Calculated properties

Q: What does r2SCAN+U give for orthorhombic Rb2CaFeF6 (Immm)?
A: The density ρ is 3.96 g/cm³ and the energy above the convex hull of competing phases is 0 meV/atom.

Task: estimate the r2SCAN result for triclinic CsLiP2O6 (P1).
Answer: density ρ 3.13 g/cm³ and cohesive energy of the solid 5.05 eV atom⁻¹

Q: What does HSE06 give for ZnBe3Se4 (P-43m)?
A: The computed E_g (direct) is 3.56 eV.

Q: What does r2SCAN give for cubic Rb2LiCuCl6 (Fm-3m)?
A: The density ρ is 3.14 g/cm³, the energy above the convex hull of competing phases is 27 meV/atom and the cohesive energy of the solid is 3.02 eV atom⁻¹.